Calculated properties

formula  space group  functional  result
AgCa$_{5}$Mg$_{4}$  P4/mmm  DFT-r2SCAN  atomic volume 30 Å^3/atom
Zr3Pd4P4  Immm  DFT-r2SCAN  ε$_{2}$ at 3 eV excluding the intraband (Drude) term 15; ε$_{2}$ at 5 eV excluding the intraband (Drude) term 8.1